{"formula": "orthorhombic trinickel phosphide", "sg": "Cmcm", "case": "(001)-oriented surface, 13.1 Å film", "xc": "PBEsol", "surface energy [J/m²]": 2.3}
{"formula": "orthorhombic ordered Ga0.75Al0.25P0.75As0.25", "sg": "Pmm2", "case": "(100)-oriented surface, 9.7 Å film", "xc": "r2SCAN", "surface energy [J/m²]": 0.9}
{"formula": "tetragonal UAsTe", "sg": "P4/nmm", "case": "(100)-oriented surface, 6.1 Å film", "xc": "PBEsol", "surface energy [J/m²]": 1.1}
{"formula": "V2Sn", "sg": "I4/mmm", "case": "(100) surface, 6.5 Å film", "xc": "HSE06", "remark": "doubtful: it includes the strain energy of another functional's geometry", "surface energy [J/m²]": 2.0}